Relaxed structures from a DFT study of Cu on In's site at the perfect screw dislocation in InP (F-43m)

They can include metastable forms and reference structures, such as a clean host or a free molecule. Learned potentials proposed many of the starting structures, and made any amorphous part.

The defect in the dipole's cell (CuIn287P288, charge -1, net moment 1 μB), relaxed in r2SCAN:
576
Lattice="22.1075 -20.4519 2.0873 21.4886 20.4519 -2.0897 0 0 16.707" pbc="T T T"
In 31.328 10.639 -1.03
P 14.403 9.724 -0.799
P 28.907 9.83 -0.813
In 14.397 7.17 -0.712
P 19.257 6.378 -0.553
P 26.505 6.431 -0.638
P 21.653 9.807 -0.574
In 16.808 10.596 -0.634
In 24.065 10.676 -0.625
P 16.807 13.151 -0.586
In 26.464 14.104 -0.641
In 21.666 7.249 -0.542
P 24.053 13.235 -0.538
In 19.209 14.028 -0.496
P 19.186 16.581 -0.319
In 21.581 17.466 -0.309
In 42.344 0.42 0.034
P 21.48 20.013 -0.013
In 6.013 0.497 0.109
In 34.9 0.359 0.233
P 26.759 -3.783 0.394
In 14.701 -3.073 0.405
P 5.915 3.037 0.414
In 29.167 -2.887 0.493
In 37.419 3.767 0.465
P 35.011 2.909 0.649
P 12.349 -4.045 0.735
P 32.474 -0.493 0.664
In 8.325 3.849 0.674
P 31.655 -7.208 0.848
In 12.287 -6.564 0.816
P 8.331 6.416 0.776
In 32.565 7.207 0.9
P 10.755 9.776 1.012
P 32.555 9.776 1.02
In 30.176 3.85 1.145
In 10.75 7.213 1.124
P 9.841 -7.251 1.182
P 30.142 6.412 1.19
In 34.065 -6.38 1.251
P 34.05 -3.814 1.344
In 13.183 10.576 1.259
In 27.701 10.691 1.304
P 13.232 2.891 1.371
P 15.62 6.338 1.413
P 27.698 13.257 1.41
P 11.148 -0.611 1.518
In 18.03 7.205 1.52
In 25.291 7.278 1.456
P 18.022 9.762 1.47
P 25.284 9.839 1.45
In 20.43 10.635 1.518
In 15.59 13.992 1.5
P 4.941 -3.787 1.649
In 7.338 -2.878 1.566
P 27.761 3.028 1.564
In 15.631 3.781 1.571
P 22.88 6.41 1.552
P 20.418 13.191 1.591
In 22.823 14.065 1.573
In 36.455 -3.034 1.705
P 20.5 2.971 1.717
In 22.903 3.853 1.693
P 22.787 16.619 1.762
In 27.774 0.473 1.871
P 25.39 -0.406 2.018
In 13.46 0.384 1.995
In 20.601 0.426 2.035
P 18.206 -0.462 2.097
P 36.368 -0.492 2.143
In 2.371 0.455 2.09
P 7.23 -0.356 2.175
In 38.758 0.4 2.158
P 20.799 -17.482 2.411
In 23.2 -16.599 2.415
P 23.109 -3.828 2.375
In 18.286 -3.011 2.373
In 25.512 -2.942 2.427
P 15.886 -3.891 2.519
P 38.663 2.942 2.52
In 4.715 3.877 2.52
P 23.182 -14.043 2.562
In 18.333 -13.252 2.608
In 25.59 -13.173 2.639
In 20.742 -9.818 2.609
P 20.736 -7.259 2.551
In 23.144 -6.382 2.555
P 15.924 -14.12 2.716
P 18.334 -10.691 2.665
P 25.594 -10.613 2.664
P 28.016 -7.179 2.709
In 15.896 -6.448 2.66
P 30.498 -3.774 2.68
In 11.035 -3.019 2.695
In 28.003 -9.736 2.804
P 9.552 3.122 2.835
In 33.807 3.767 2.811
In 13.488 -9.863 2.881
P 13.491 -7.305 2.919
In 30.445 -6.336 2.896
P 33.781 6.336 2.952
In 31.387 0.416 3.141
In 9.479 0.587 3.089
In 31.336 10.658 3.142
P 31.387 2.969 3.209
P 35.3 -7.328 3.327
In 8.628 -6.333 3.315
P 11.987 6.345 3.265
In 28.93 7.251 3.312
In 11.989 3.775 3.385
P 14.389 9.75 3.396
P 28.919 9.819 3.359
P 8.661 -3.757 3.518
In 32.902 -3.078 3.506
P 26.509 6.431 3.533
In 14.399 7.191 3.475
In 26.458 14.094 3.53
In 26.531 3.874 3.64
P 19.244 6.362 3.627
In 21.654 7.24 3.635
P 21.646 9.798 3.606
In 16.803 10.602 3.551
In 24.057 10.668 3.553
P 16.795 13.157 3.604
P 24.047 13.227 3.641
P 16.854 2.925 3.71
In 19.199 14.033 3.69
P 37.701 -3.909 3.758
In 3.699 -2.95 3.787
P 24.126 3.007 3.789
In 19.265 3.804 3.779
In 40.089 -3.017 3.877
P 19.17 16.587 3.877
In 21.567 17.472 3.883
P 29.068 -0.412 3.952
P 21.822 -0.438 4.129
In 16.898 0.387 4.123
In 24.205 0.46 4.088
P 14.458 -0.485 4.241
P 40.028 -0.47 4.185
P 3.525 -0.415 4.172
In 42.407 0.421 4.2
P 21.467 20.018 4.205
In 35.332 0.376 4.327
In 5.899 0.456 4.252
In 21.899 -2.984 4.442
P 24.422 -17.45 4.483
In 19.578 -16.638 4.527
P 19.5 -3.87 4.47
In 19.524 -6.424 4.636
P 26.75 -3.789 4.559
In 14.634 -3.031 4.58
In 29.166 -2.927 4.633
P 5.941 3.019 4.594
P 19.559 -14.08 4.681
P 26.803 -14.02 4.734
In 21.966 -13.206 4.659
P 21.961 -10.647 4.7
In 24.371 -9.776 4.739
P 17.119 -7.3 4.733
P 24.366 -7.217 4.664
P 33.051 -0.7 4.736
In 37.433 3.782 4.658
In 14.709 -13.285 4.84
In 17.12 -9.857 4.768
In 26.779 -6.346 4.762
P 35.035 2.896 4.846
In 29.212 -13.169 4.919
P 14.715 -10.728 4.927
P 29.212 -10.616 4.911
P 12.194 -3.778 4.884
In 8.325 3.964 4.896
P 31.647 -7.26 5.035
In 12.232 -6.373 4.984
P 8.317 6.495 4.969
In 31.636 -9.814 5.149
In 32.552 7.205 5.078
P 10.755 9.785 5.199
P 32.548 9.773 5.191
In 10.756 7.227 5.302
P 9.835 -7.223 5.36
In 34.096 -6.586 5.429
In 30.157 3.769 5.393
P 30.147 6.353 5.358
P 34.159 -4.076 5.519
In 13.178 10.583 5.48
In 27.693 10.683 5.467
P 13.215 2.83 5.585
P 15.609 6.322 5.597
In 25.288 7.266 5.63
P 25.28 9.826 5.623
P 27.682 13.242 5.584
In 7.357 -2.922 5.72
P 27.733 3.011 5.73
P 22.878 6.405 5.725
In 18.021 7.198 5.701
P 18.016 9.759 5.652
In 20.427 10.634 5.698
In 15.581 13.988 5.699
P 4.945 -3.802 5.824
In 15.617 3.755 5.764
P 20.416 13.193 5.772
In 22.824 14.069 5.751
In 36.5 -3.09 5.866
P 20.502 2.967 5.887
In 22.906 3.85 5.863
P 22.791 16.625 5.943
In 27.842 0.47 6.03
In 9.451 0.552 6.044
P 18.2 -0.477 6.19
P 25.428 -0.402 6.183
In 20.586 0.419 6.169
P 36.579 -0.556 6.3
P 7.109 -0.415 6.308
In 38.903 0.393 6.334
In 2.369 0.455 6.315
In 13.357 0.348 6.43
In 18.269 -3.022 6.531
P 20.81 -17.483 6.586
In 23.207 -16.603 6.588
P 23.117 -3.826 6.557
In 25.522 -2.937 6.604
P 23.187 -14.047 6.738
P 20.736 -7.256 6.734
In 23.146 -6.381 6.737
P 15.873 -3.907 6.65
P 38.688 2.928 6.691
In 4.713 3.878 6.674
In 18.339 -13.244 6.788
In 25.593 -13.174 6.819
P 25.586 -10.619 6.84
In 20.743 -9.814 6.79
In 15.891 -6.463 6.819
P 30.414 -3.813 6.834
P 15.932 -14.111 6.907
P 18.335 -10.685 6.851
P 27.992 -7.208 6.881
In 13.48 -9.867 7.019
In 28 -9.764 6.978
P 13.478 -7.308 7.014
P 32.952 -0.641 6.976
P 9.541 2.989 6.967
In 33.743 3.766 7.018
In 30.412 -6.367 7.063
In 11.041 -3.127 7.127
P 33.772 6.341 7.125
In 31.325 10.638 7.321
P 11.971 6.344 7.442
In 8.608 -6.357 7.503
In 32.841 -3.154 7.466
P 31.335 2.972 7.492
In 11.941 3.779 7.539
In 28.916 7.255 7.458
P 28.907 9.817 7.52
P 35.282 -7.321 7.588
P 11.15 -0.611 7.608
P 14.391 9.739 7.591
P 8.613 -3.796 7.729
P 26.506 6.413 7.703
In 14.392 7.181 7.658
In 16.801 10.601 7.735
In 24.067 10.671 7.727
In 26.465 14.101 7.707
In 26.529 3.854 7.839
P 19.26 6.375 7.803
In 21.669 7.244 7.814
P 21.656 9.802 7.781
P 16.789 13.157 7.797
P 24.055 13.23 7.815
P 16.893 2.934 7.891
In 19.193 14.031 7.872
P 37.668 -3.916 7.979
In 3.706 -2.938 7.961
P 24.117 2.998 7.964
In 19.292 3.822 7.955
In 40.056 -3.022 8.076
P 19.153 16.584 8.067
In 21.553 17.465 8.062
P 28.896 -0.441 8.192
In 35.128 0.315 8.24
In 24.174 0.449 8.233
P 21.776 -0.436 8.296
In 17.11 0.406 8.297
P 14.775 -0.531 8.393
P 39.983 -0.481 8.444
P 3.603 -0.399 8.368
In 42.362 0.415 8.419
P 21.448 20.009 8.392
In 6.006 0.497 8.473
In 31.228 0.554 8.472
P 19.479 -3.863 8.642
In 21.882 -2.981 8.612
P 24.419 -17.446 8.666
In 19.592 -16.634 8.705
P 26.739 -3.806 8.736
In 21.97 -13.209 8.834
P 24.36 -7.227 8.843
In 19.511 -6.419 8.813
In 14.701 -3.073 8.76
In 29.153 -2.937 8.839
P 5.915 3.039 8.773
In 37.403 3.743 8.811
P 19.565 -14.08 8.857
P 26.807 -14.017 8.914
P 21.962 -10.652 8.877
In 17.107 -9.85 8.948
In 24.37 -9.782 8.918
P 17.101 -7.288 8.913
In 26.771 -6.357 8.94
In 14.696 -13.261 9.019
P 35.003 2.828 8.984
In 8.325 3.854 9.031
In 29.209 -13.145 9.131
P 14.691 -10.694 9.104
P 29.215 -10.593 9.102
P 12.349 -4.045 9.088
P 8.332 6.421 9.135
P 31.63 -7.224 9.213
In 12.287 -6.565 9.17
In 31.642 -9.784 9.332
In 32.562 7.226 9.26
P 10.751 9.79 9.375
P 32.556 9.791 9.374
P 9.84 -7.253 9.532
P 30.122 6.488 9.548
In 10.75 7.225 9.483
In 34.027 -6.381 9.611
In 30.136 3.951 9.572
In 13.161 10.64 9.634
In 27.705 10.686 9.644
P 33.99 -3.809 9.697
P 13.235 2.892 9.726
P 15.623 6.339 9.771
In 25.301 7.268 9.805
P 18.026 9.762 9.828
P 25.29 9.829 9.798
P 27.702 13.253 9.755
In 7.339 -2.879 9.919
P 11.152 -0.611 9.871
P 27.749 3.012 9.917
In 15.634 3.781 9.927
P 22.889 6.401 9.904
In 18.034 7.205 9.877
In 20.434 10.633 9.873
P 20.42 13.189 9.945
In 15.554 14.036 9.867
In 22.825 14.061 9.925
P 4.943 -3.791 10.002
In 36.411 -3.022 10.041
In 22.916 3.843 10.05
P 20.51 2.966 10.072
P 22.787 16.614 10.115
In 27.698 0.446 10.251
P 36.207 -0.493 10.44
P 25.323 -0.42 10.369
In 13.463 0.384 10.35
In 20.614 0.421 10.395
P 18.216 -0.463 10.453
P 7.233 -0.357 10.531
In 38.635 0.371 10.506
In 2.345 0.451 10.468
P 23.099 -3.837 10.726
In 18.29 -3.013 10.729
P 20.805 -17.485 10.771
In 23.204 -16.6 10.773
In 25.502 -2.952 10.776
P 23.182 -14.044 10.919
P 20.729 -7.266 10.905
In 23.137 -6.389 10.911
P 15.889 -3.89 10.873
P 38.639 2.921 10.867
In 4.712 3.879 10.878
In 18.327 -13.263 10.961
In 25.589 -13.174 10.996
P 18.329 -10.7 11.019
P 25.59 -10.615 11.02
In 20.737 -9.825 10.964
In 15.898 -6.446 11.015
P 30.45 -3.76 11.014
In 11.039 -3.018 11.048
P 15.919 -14.139 11.066
P 28 -7.182 11.064
In 13.49 -9.856 11.237
In 27.998 -9.736 11.161
In 30.417 -6.312 11.249
P 9.554 3.125 11.189
In 33.778 3.766 11.17
P 13.493 -7.299 11.273
In 31.338 0.541 11.342
P 33.789 6.342 11.294
In 9.483 0.589 11.44
In 31.339 10.67 11.499
P 31.347 3.096 11.618
P 11.988 6.35 11.619
P 35.246 -7.247 11.729
In 8.63 -6.334 11.665
In 11.99 3.779 11.738
In 28.916 7.295 11.682
P 14.388 9.767 11.741
P 28.915 9.854 11.717
In 32.821 -2.905 11.812
In 14.398 7.205 11.824
P 8.665 -3.758 11.869
P 26.511 6.432 11.89
In 16.802 10.617 11.899
In 24.066 10.662 11.902
P 16.79 13.174 11.947
In 26.466 14.088 11.879
In 26.546 3.871 12.005
P 19.253 6.358 11.978
In 21.663 7.234 11.987
P 21.655 9.793 11.955
P 24.055 13.22 11.988
In 19.196 14.04 12.036
In 3.698 -2.955 12.138
P 16.861 2.921 12.062
In 19.273 3.8 12.132
P 37.602 -3.863 12.151
In 40.008 -3.007 12.248
P 24.138 3.005 12.153
P 19.156 16.594 12.214
In 21.556 17.471 12.227
P 29.033 -0.334 12.307
P 3.528 -0.42 12.53
P 21.833 -0.436 12.499
In 16.906 0.384 12.477
In 24.221 0.459 12.471
P 21.443 20.017 12.536
P 14.464 -0.484 12.595
P 39.869 -0.464 12.585
In 42.286 0.408 12.578
In 5.9 0.456 12.606
In 35.006 0.283 12.684
P 24.417 -17.452 12.844
P 19.506 -3.869 12.826
In 21.906 -2.984 12.799
In 19.556 -16.653 12.877
P 26.747 -3.775 12.908
In 14.638 -3.029 12.935
P 5.942 3.019 12.949
P 19.551 -14.093 13.034
In 21.958 -13.212 13.013
P 24.366 -7.215 13.019
In 19.527 -6.424 12.992
In 29.147 -2.838 12.959
P 32.719 -0.688 13.011
In 37.396 3.757 13.001
P 26.804 -14.017 13.09
P 21.958 -10.652 13.055
In 17.123 -9.856 13.123
In 24.369 -9.774 13.094
P 17.122 -7.299 13.088
In 26.778 -6.33 13.118
In 14.713 -13.283 13.19
P 12.197 -3.772 13.239
P 35.009 2.857 13.175
In 8.325 3.968 13.249
In 29.212 -13.157 13.275
P 14.72 -10.725 13.28
P 29.217 -10.601 13.267
In 12.235 -6.367 13.339
P 8.319 6.5 13.321
P 31.638 -7.215 13.387
In 32.562 7.219 13.428
In 31.636 -9.772 13.505
P 10.758 9.799 13.544
P 32.556 9.786 13.544
P 9.837 -7.213 13.715
P 30.14 6.434 13.732
In 10.758 7.239 13.652
In 34.046 -6.399 13.828
In 30.164 3.868 13.771
In 13.177 10.613 13.815
In 27.692 10.691 13.835
P 13.216 2.829 13.935
P 15.614 6.317 13.936
P 27.683 13.249 13.944
P 33.984 -3.862 13.978
In 18.025 7.198 14.046
In 25.292 7.269 13.987
P 18.023 9.758 13.991
P 25.282 9.829 13.98
In 20.433 10.633 14.043
In 15.582 14.015 14.041
In 7.363 -2.924 14.07
P 27.754 3.044 14.108
In 15.618 3.752 14.11
P 22.882 6.406 14.082
P 20.424 13.192 14.11
In 22.832 14.067 14.095
P 4.953 -3.808 14.17
P 20.507 2.968 14.244
In 22.911 3.851 14.221
In 36.371 -3.02 14.275
P 22.802 16.624 14.276
In 27.906 0.501 14.426
In 9.457 0.552 14.393
P 18.206 -0.475 14.549
In 20.593 0.421 14.533
P 25.475 -0.38 14.573
P 7.117 -0.417 14.656
In 38.647 0.367 14.742
In 2.351 0.454 14.657
P 36.243 -0.492 14.787
In 13.357 0.347 14.782
P 20.782 -17.491 14.941
In 23.186 -16.612 14.943
P 23.13 -3.817 14.916
In 18.275 -3.02 14.886
P 15.877 -3.904 15.005
In 25.537 -2.921 14.961
P 38.648 2.923 15.047
In 4.709 3.878 15.025
P 23.181 -14.052 15.092
In 18.329 -13.255 15.141
In 20.743 -9.815 15.145
P 20.742 -7.255 15.09
In 23.152 -6.375 15.092
In 25.589 -13.17 15.172
P 18.335 -10.691 15.204
P 25.592 -10.611 15.194
P 28.01 -7.18 15.235
In 15.895 -6.459 15.173
P 30.393 -3.738 15.174
P 15.924 -14.127 15.256
In 28.006 -9.74 15.331
P 9.543 2.988 15.317
In 33.766 3.766 15.325
In 13.487 -9.86 15.371
P 13.482 -7.301 15.368
In 30.429 -6.3 15.418
In 11.042 -3.126 15.481
P 33.781 6.342 15.471
P 31.385 2.917 15.771
P 11.973 6.342 15.788
In 28.919 7.272 15.845
P 35.285 -7.288 15.912
In 8.609 -6.354 15.86
In 11.942 3.778 15.888
In 32.682 -2.801 15.993
P 11.15 -0.61 15.962
P 8.613 -3.794 16.084
P 16.89 2.936 16.241
In 26.526 3.872 16.194
P 37.665 -3.887 16.31
In 3.715 -2.94 16.303
Cu 30.974 0.803 16.302
P 24.119 3.006 16.326
In 19.288 3.826 16.305
In 40.057 -3.015 16.418
P 29.098 -0.374 16.585
In 17.105 0.408 16.647
In 24.195 0.457 16.606
P 14.772 -0.531 16.746
P 39.96 -0.472 16.75
P 3.612 -0.4 16.698
P 21.792 -0.427 16.659
P 24.412 -17.448 17.016
P 19.485 -3.858 16.997
In 21.89 -2.974 16.967
In 19.56 -16.649 17.057
P 19.555 -14.09 17.211
In 21.961 -13.212 17.186
P 21.965 -10.653 17.23
P 24.374 -7.216 17.197
In 19.515 -6.415 17.166
P 26.807 -14.016 17.265
In 17.111 -9.846 17.3
In 24.374 -9.775 17.271
P 17.106 -7.285 17.266
In 26.788 -6.339 17.294
In 14.701 -13.259 17.367
In 29.21 -13.14 17.482
P 14.696 -10.691 17.455
P 29.221 -10.586 17.452
In 31.649 -9.772 17.679
